Task: estimate the r2SCAN meta-GGA result for Ag3 Al1 Ca2 [Fmmm].
Answer: interband ε2 (0.5 eV) 49, interband ε2 (0.75 eV) 43, interband ε2 (1 eV) 33, interband ε2 (1.25 eV) 24, interband ε2 (1.5 eV) 15 and interband ε2 (2 eV) 9.1

Q: What does r2SCAN meta-GGA give for RbBe2(BO3)F2 [R-3c]?
A: The field gradient Vzz (Rb) is 4.88 ×10²¹ V/m², the field gradient's asymmetry (Rb) is 0.00, the quadrupole coupling size (Rb) is 15.7 MHz, the highest NQR line (Rb) is 7.87 MHz, the field gradient Vzz (Be) is -0.164 ×10²¹ V/m² and the field gradient's asymmetry (Be) is 0.00.

Q: What does r2SCAN meta-GGA give for Ba2 Ni1 P1 Pt6 [R-3m]?
A: The mean Bader basin volume (Ba) is 24.9 Å³, the mean Bader basin volume (Ni) is 13.4 Å³, the mean Bader basin volume (Pt) is 21.8 Å³ and the mean Bader basin volume (P) is 13.0 Å³.

Q: What does r2SCAN+rVV10 give for Cl6 Na2 Pb1 [R-3]?
A: The mean Bader basin volume (Na) is 9.3 Å³, the mean Bader basin volume (Pb) is 16.4 Å³ and the mean Bader basin volume (Cl) is 32.8 Å³.

Task: estimate the r2SCAN+rVV10 result for As1 Bi1 Ca4 N1 [I4mm].
Answer: states at the Fermi level 0.41 per eV per atom

Q: What does r2SCAN meta-GGA give for Ca2IrAg [P4/mmm]?
A: The permittivity at 633 nm (ε1) is -14 and the permittivity at 633 nm (ε2) is 11.

Q: What does r2SCAN meta-GGA give for Cu5 Zr1 [P6/mmm]?
A: The mean Bader basin volume (Zr) is 15.1 Å³ and the mean Bader basin volume (Cu) is 13.3 Å³.

Q: What does r2SCAN meta-GGA give for Fe4 Sc1 Ti1 [F-43m]?
A: The formation energy is -0.21 eV/atom.

Task: estimate the r2SCAN meta-GGA result for O9 Pu2 Rb3 Tl1 [P-3m1].
Answer: energy above hull 87 meV/atom, cohesive energy 4.57 eV/atom, density 7.02 g/cm³ and formation energy with spin-orbit coupling -2.214 eV/atom

Q: What does r2SCAN+rVV10 give for Rb3 S6 Sn2 U1 [C2/m]?
A: The mean Bader charge (Rb) is 0.80 e, the mean Bader charge (U) is 2.15 e, the mean Bader charge (Sn) is 1.10 e and the mean Bader charge (S) is -1.13 e.

Q: What does r2SCAN meta-GGA give for Ga1 La2 Zn1 [Fm-3m]?
A: The bulk modulus is 52 GPa.

Q: What does HSE06 hybrid DFT give for Ag1 Co5 S8 [F-43m]?
A: The computed band gap is 0.00 eV.

Q: What does r2SCAN meta-GGA give for C3 Hf4 P1 [R-3m]?
A: The plasma frequency is 4.19 eV, the rms Fermi velocity is 8.37 ×10⁵ m/s, the resistivity times mean free path is 23.6 ×10⁻¹⁶ Ω m², the lowest plasma frequency is 1.73 eV, the highest plasma frequency is 4.98 eV and the resistivity times mean free path along best axis is 16.8 ×10⁻¹⁶ Ω m².

Task: estimate the r2SCAN+U+rVV10 result for RbTlFe2Cl8 [C2/m].
Answer: nearest neighbours (Fe–Cl) 2.21 Å, nearest neighbours (Tl–Cl) 3.20 Å and nearest neighbours (Rb–Cl) 3.29 Å

Q: What does r2SCAN meta-GGA give for Cu4 Sc2 Zn3 [C2/m]?
A: The volume is 14.5 Å³/atom.

Q: What does r2SCAN+rVV10 give for Ba6 Bi3 O1 [Cmc2_1]?
A: The states at the Fermi level is 0.28 per eV per atom.

Q: What does r2SCAN+rVV10 give for C12H8B2Br2O2 [P2_1/c]?
A: The electrons per atom (filled shells, C 2p) is 2.8, the band centre from the valence band top (filled shells, C 2p) is -4.12 eV, the electrons per atom (filled shells, H 1s) is 0.6, the band centre from the valence band top (filled shells, H 1s) is -5.65 eV, the electrons per atom (filled shells, B 2p) is 1.5 and the band centre from the valence band top (filled shells, B 2p) is -4.11 eV.

Q: What does r2SCAN meta-GGA give for Pd5Ag2Au5 [C2/m]?
A: The shear modulus is 39.9 GPa, the Young's modulus is 110 GPa, the Poisson ratio is 0.38, the density is 14.7 g/cm³, the hydrostatic bulk modulus is 156 GPa and the universal anisotropy index is 1.4.

Task: estimate the r2SCAN meta-GGA result for Nb13Au3 [Pmmm].
Answer: mean Bader basin volume (Nb) 16.7 Å³ and mean Bader basin volume (Au) 23.1 Å³

Task: estimate the r2SCAN meta-GGA result for F6 Hg1 K2 Yb1 [C2].
Answer: states at the Fermi level 0.15 per eV per atom

Q: What does r2SCAN meta-GGA give for CmVS3 [Pnma]?
A: The energy above hull is 17 meV/atom, the cohesive energy is 5.20 eV/atom, the density is 6.94 g/cm³, the net moment is 5 μB per formula unit and the formation energy with spin-orbit coupling is -1.719 eV/atom.

Task: estimate the r2SCAN meta-GGA result for Y6Mg5Zn [Cmmm].
Answer: colour CIELAB (L*) 78, colour CIELAB (a*) 2, colour CIELAB (b*) 0.00 and colour CIELAB (C*) 2

Task: estimate the r2SCAN meta-GGA result for Co3 P1 Pa1 [I4mm].
Answer: computed band gap 0.00 eV

Q: What does r2SCAN with spin–orbit coupling give for Ba1 C2 O4 [P-1]?
A: The valence spin splitting is 0.00 meV, the valence spin splitting coefficient α is 0.00 eV Å, the conduction spin splitting is 0.00 meV and the conduction spin splitting coefficient α is 0.00 eV Å.